Calculated properties

Q: What does r2SCAN give for an In atom (neighbours O at 2.04, 2.14, 2.14, 2.27 and 2.29 Å; nearest metal In at 3.28 Å; 2.6 Å from the defect) at an O vacancy (charge +1; the missing O was bonded to 2 In, 1 Ga and 1 Zn; nearest metals Zn at 1.9 Å, In at 2.2 Å, Ga at 2.4 Å, In at 2.6 Å and Zn at 3.1 Å) in a-InGaZnO (In:Ga:Zn = 2:1:2) (remark: not checked against measurements; a learned potential made the glass; it may ionize in a larger cell; this method's Ga and In couplings were 30 to 70% too small in two measured radicals; the isotropic part lacks core polarization; this form is never the stable one in HSE06)?
A: The isotropic ¹¹⁵In HFCC is 248 MHz, the smallest-magnitude principal value of the ¹¹⁵In hyperfine tensor is 243 MHz, the principal ¹¹⁵In hyperfine coupling constant of intermediate magnitude is 244 MHz and the largest-magnitude principal value of the ¹¹⁵In hyperfine tensor is 258 MHz.

Q: What does PBEsol give for a 3-atom In cluster on the bare (001) surface of tetragonal, β-Mo2N-type W2N (lowest total energy among the structures sampled, no cluster-surface reaction) (remark: the same calculation in r2SCAN+rVV10 missed its lab check; the surface is metastable, as it has a lower form)?
A: The energy released per atom when isolated adatoms aggregate into the cluster (positive if exothermic) is -0.03 eV, the binding energy of one atom to the rest of the adsorbed cluster, relative to an isolated adatom (positive if bound) is 0.23 eV and the E_bind per atom, free-atom reference (positive = stable) is 3.47 eV.

Q: What does scalar-relativistic r2SCAN give for an isolated pair of neutral Se and Ir atoms (lowest electronic state found, relative to the separate atoms) (remark: not checked against measurements)?
A: The interaction energy ΔE_int at 0.8 Å is 539.3 eV, the interaction energy ΔE_int at 0.9 Å is 331.3 eV and the interaction energy ΔE_int at 1 Å is 205.6 eV.

Task: estimate the optB88-vdW//rev-vdW-DF2 result for the decomposition of SiF3CH3* into CH3* + SiF3* on the Si-terminated (021) facet of TiSi2 in the C49 structure (cell axes a < c < b) (remark: not checked against measurements).
Answer: reaction energy for separately adsorbed reactants and products -0.49 eV

Q: What does DD-PBE0 give for an O vacancy occupied by a single H atom in amorphous In-Ga-Zn-O (In:Ga:Zn = 2:1:3) (mean of the values at the individual sites) (remark: a learned potential made the glass; not checked against measurements)?
A: The ΔE per H for filling the vacancy from H2(g), q = 0 (empty) → +1 (filled), EF = E_CBM (negative = favorable) is -0.18 eV and the ΔE per H for filling the vacancy from H2(g), q = +2 (empty) → +1 (filled), EF = E_CBM (negative = favorable) is -0.76 eV.

Task: estimate the r2SCAN result for an O atom (neighbours Ga at 1.91 Å (which has 4 O), Zn at 2.04 Å (4 O), In at 2.14 Å (5 O), In at 2.21 Å (6 O); 3.8 Å from the defect) at an O vacancy (charge +2; the missing O was bonded to 2 In, 1 Ga and 1 Zn; nearest metals Ga at 2.3 Å, In at 2.3 Å, In at 2.5 Å, Zn at 2.7 Å and In at 3.6 Å) in a-InGaZnO (In:Ga:Zn = 4:1:1) (remark: such values missed their lab check; a learned potential made the glass; includes a lasting rearrangement of the glass).
Answer: C_Q(¹⁷O) 1.89 MHz and quadrupolar asymmetry 0.67

Task: estimate the r2SCAN result for Ge on Al's site next to a vacancy of O in alpha-Al2O3 (R-3c) (in its lowest form at each charge) (remark: not checked against measurements).
Answer: relaxation volume for q = +1, EF at the VBM 1.5 Å³, relaxation volume in charge state +1 with the Fermi level at the conduction band minimum 9.5 Å³, ∂E^f/∂ε_biax, (001) plane, tensile ε > 0, q = +1, EF = VBM 48 meV/%, dE_f/dε for uniaxial stress ∥ [100] (ε > 0 in tension, q = +1, EF = E_VBM, min. over orientations) -28 meV/% and max. dE_f/dε over orientations (uniaxial stress ∥ [100], tensile ε > 0, q = +1, EF = E_VBM) 58 meV/%

Task: estimate the rev-vdW-DF2 result for a layer of CH3 adsorbates on the mixed Sc–Si termination of ScSi(010) (axis convention c < a < b) (simulation cell of 1.16 nm² in the surface plane) (remark: the surface itself rearranges).
Answer: surface work function at 10.3 adsorbates/nm² 4.25 eV, average Bader charge per adsorbate at a coverage of 10.3 nm⁻² -0.62 e, surface work function at 11.2 adsorbates/nm² 4.55 eV and average Bader charge per adsorbate at a coverage of 11.2 nm⁻² -0.61 e